Calculated properties

Task: estimate the r²SCAN result for CrRu3Si3 in Pnma.
Answer: ρ_calc 8.27 g/cm³, decomposition energy ΔEd (compound minus competing phases) 23 meV per atom, atomization energy per atom 5.74 eV/atom and density of states at the Fermi level 0.26 per eV per atom

Q: What does r²SCAN give for Li2NiMo3N6 in P63/mcm?
A: The ρ_calc is 6.65 g/cm³, the decomposition energy ΔEd (compound minus competing phases) is 58 meV per atom, the atomization energy per atom is 5.04 eV/atom and the density of states at the Fermi level is 0.34 per eV per atom.

Task: estimate the r²SCAN result for LaCr3 in I4/mmm.
Answer: ρ_calc 5.95 g/cm³, decomposition energy ΔEd (compound minus competing phases) 86 meV per atom, atomization energy per atom 3.51 eV/atom and density of states at the Fermi level 0.41 per eV per atom

Task: estimate the r²SCAN result for RuLaH6 in P2/c.
Answer: ρ_calc 5.49 g/cm³, decomposition energy ΔEd (compound minus competing phases) 144 meV per atom, atomization energy per atom 3.33 eV/atom and density of states at the Fermi level 0.04 per eV per atom

Q: What does r2SCAN+U give for Mn3Li8Si4O15 in P21?
A: The ρ_calc is 3.06 g/cm³ and the decomposition energy ΔEd (compound minus competing phases) is 6 meV per atom.

Task: estimate the r2SCAN+U result for Fe3Sr5F19 in Cc.
Answer: ρ_calc 4.29 g/cm³ and decomposition energy ΔEd (compound minus competing phases) 10 meV per atom

Task: estimate the r2SCAN+rVV10 result for RuAgS3 in Pnma.
Answer: ρ_calc 5.95 g/cm³, decomposition energy ΔEd (compound minus competing phases) 363 meV per atom, atomization energy per atom 3.94 eV/atom and density of states at the Fermi level 0.64 per eV per atom

Q: What does r2SCAN+U+rVV10 give for FeRhO6S in P-1?
A: The ρ_calc is 4.80 g/cm³ and the decomposition energy ΔEd (compound minus competing phases) is 124 meV per atom.

Task: estimate the r²SCAN result for Sn2MnHf in Cmmm (ISPIN = 1).
Answer: ρ_calc 10.44 g/cm³, atomization energy per atom 3.96 eV/atom and density of states at the Fermi level 1.216 per eV per atom

Q: What does r2SCAN+U give for Ti3SrO4 in C2/m?
A: The ρ_calc is 4.60 g/cm³ and the decomposition energy ΔEd (compound minus competing phases) is 99 meV per atom.

Task: estimate the r²SCAN result for BeAg2Cs2As2 in C2/m.
Answer: ρ_calc 4.18 g/cm³, decomposition energy ΔEd (compound minus competing phases) 77 meV per atom and atomization energy per atom 2.73 eV/atom

Q: What does r²SCAN give for Mo2BaO6 in P-1?
A: The ρ_calc is 5.29 g/cm³, the decomposition energy ΔEd (compound minus competing phases) is 72 meV per atom, the atomization energy per atom is 5.84 eV/atom and the density of states at the Fermi level is 0.13 per eV per atom.

Task: estimate the r2SCAN+rVV10 result for germanium selenide in R-3m.
Answer: ρ_calc 5.30 g/cm³ and atomization energy per atom 3.62 eV/atom
As measured, GeSe (Pnma) has a cohesive energy of 642 kJ/mol (heats of formation). As measured, GeSe (orthorhombic, Pnma) has a density of 5.6 g/cm³ (298 K).

Task: estimate the r2SCAN+rVV10 result for Bi2B6O9 in P321.
Answer: ρ_calc 4.47 g/cm³, decomposition energy ΔEd (compound minus competing phases) 65 meV per atom and atomization energy per atom 6.25 eV/atom

Task: estimate the r²SCAN result for Ni6GaAl in P4/mmm.
Answer: ρ_calc 8.45 g/cm³, decomposition energy ΔEd (compound minus competing phases) 0 meV per atom, atomization energy per atom 4.65 eV/atom and density of states at the Fermi level 0.51 per eV per atom

Q: What does r²SCAN give for Ho3Fe11B4 in P6/mmm?
A: The ρ_calc is 8.44 g/cm³ and the density of states at the Fermi level is 0.38 per eV per atom.